DFT results

InGaZnO4 (amorphous, quench rate = 270 K/ps), Ga atom (bonded to 5 O; 3.61 Å from the defect) at an O vacancy holding two H (charge 0; as two H on metals; the missing O was bonded to 3 Zn; nearest metals Zn at 1.6 Å, Zn at 2.1 Å, Zn at 2.3 Å, Zn at 3.1 Å and In at 3.7 Å) | LAK on r2SCAN geometries (remark: such values missed their lab check; a learned potential made the glass) | ⁷¹Ga quadrupole coupling constant (C_Q) 14.8 MHz